First-principles data

When the rhombohedral Ba$_{2}$SnB$_{6}$O$_{6}$S$_{6}$(01-15) surface (R-3, #148) is calculated with DD-RSH-CAM, with the vacuum from r2SCAN, the ionisation energy by DD-RSH-CAM at the most stable face is 5.95 eV and the electron affinity by DD-RSH-CAM is 1.67 eV.

When the (110) surface of Cs8Pb7SnO12 (Pm) is calculated with DD-RSH-CAM, as a correction to r2SCAN (remark: a learned potential puts a cut that couldn't be used 0.32 J/m² lower), the ionisation energy by DD-RSH-CAM at the most stable face is 5.20 eV and the electron affinity by DD-RSH-CAM is 0.93 eV.